Computed values

r2SCAN gives Co5Al3 (space group I4/mmm) a magnetization M of 0.8 μB per atom.
HSE06 predicts that LuCs3As2 (space group Ibam, #72) has a theoretical minimum vertical gap between the valence and conduction bands of 1.15 eV and a theoretical band gap including spin-orbit coupling of 1.15 eV.
r²SCAN+U gives CuGe7V16O48 (space group P-1) (remark: the magnetic order is undecided) a magnetization M of 0.2 μB per atom.
r²SCAN+U+rVV10 gives Cu3B2O6 (space group P-1, #2) a density ρ of 4.69 g cm⁻³ and an energy relative to competing phases of 68 meV per atom.